When cleavage along a (111) plane doped with Se at Cu sites in Cu (Fm-3m, cubic) (Se areal density 4.52 nm⁻², i.e. 1 per 4 in-plane primitive cells, uncharged cell, interlayer spacing 2.06 Å at the cut) is calculated with PBEsol on rescaled r2SCAN geometries (remark: not checked against measurements), the rigid ΔW_sep per Se atom (doped minus pure crystal) is -1.45 eV, the σ_max of the rigid traction–separation curve (estimated at the r²SCAN peak position) is 16.5 GPa and the relative shift of the maximum traction from the pure-crystal value, estimated at the opening of maximum traction in r2SCAN is -30.2 %.